Simulation summary

compound & symmetry & case & functional & remark & result & measured \\
\hline
Sr$_2$TiBiO$_6$ & P4/mmm & in the Sr$_2$TiNbO$_6$ lattice & PBEsol & - & density of states within about 0.2 eV of the Fermi level 0.080 states/eV per atom & - \\
In3SbTe6 & R3m & - & r2SCAN+D3(BJ) & - & energy of formation -0.3 eV per atom & - \\
IrPd$_2$Ni$_5$Si$_8$ & Pm & -0.75% uniaxial deformation along [100] & PBE & - & volume 13 Å³ per atom & - \\
ScYO$_3$ & C2/m & - & SevenNet-0+D3(BJ) (machine-learned potential) & - & volume 14 Å³ per atom & - \\
LiCaGaAs2 & P3m1 & -3.6% biaxial strain in the (0001) plane & r2SCAN0 & - & calculated band gap 1.6 eV & - \\
TiSiC$_2$ & P3m1 & - & GLLB-SC & - & hole mass (harmonic mean over directions) 0.682 m_e & - \\
Cu2SBr2 & Pmmm & - & rev-vdW-DF2 & - & volume 25 Å³ per atom & - \\
CoO & R$\bar{3}$m & - & PBEsol & doubtful & largest spin moment on one atom 2.300 μB & CoO (NaCl type): ordered moment = 3.8 μB (for Co, low temperature, type 2 structure, moment 11.5 deg from [001], neutron diffraction) \\